Ru-99 Mossbauer data on BaY₃Ru intermetallic (P6₃/mmc) was studied in r2SCAN, where its isomer shift (IS) at the Ru site relative to Ru metal equals 0.15 mm/s, its Ru quadrupole coupling constant equals -0.60 mm/s, its EFG Vzz (Ru) equals -7.72 ×10²¹ V/m² and its Ru quadrupolar asymmetry parameter ηQ equals 0.00.
Within r2SCAN, SrMgCu₂ intermetallic (R3̄m) is found to have an atomic volume of 22.9 Å3/atom.
Sr₃Pt₂Sn₇ intermetallic (Cmmm) was studied in r2SCAN, where its atomic volume equals 27.0 Å3/atom.
Within r2SCAN+rVV10, C₁₂H₆O₂S₂ (P2₁/c) is found to have a shear modulus of 6.2 GPa, an E of 16.2 GPa, a Poisson's ratio ν of 0.30, a ρ_calc of 1.70 g/cm³, a bulk modulus −V(∂P/∂V) of 12.4 GPa and a universal elastic anisotropy index of 4.9.
AcGa intermetallic (Cmcm) was studied in r2SCAN, where its mean Bader basin volume V_Bader of Ac equals 31.6 Å^3 and its mean Bader basin volume V_Bader of Ga equals 30.5 Å^3.
CePdTl (P-62m) was studied in r2SCAN, where its magnitude of the spin contribution to the cerium magnetic moment in the presence of SOC equals 0.87 μ_B.
Within r2SCAN, V₂CrRu intermetallic (Fm3̄m) is found to have a magnetization M of 0.00 μB/atom.
Within r2SCAN, HfPd₂Pt intermetallic (I4/mmm) is found to have a L* of 75, an a* of 0.00, a CIELAB b* of -5 and a CIELAB chroma of 5.